PBEsol+DMFT run on Pt4NiCu5 (P4/mmm, #123) finished: largest lasting moment of a d shell in the paramagnet = 0.425 μB, largest instantaneous moment of a d shell = 1.001 μB, mass enhancement of the quasiparticles = 1.207
PBEsol+DMFT run on FeZnPb2O6 (R3), -1.5% uniaxial strain along [0001] finished: largest lasting moment of a d shell in the paramagnet = 4.650 μB, largest instantaneous moment of a d shell = 4.688 μB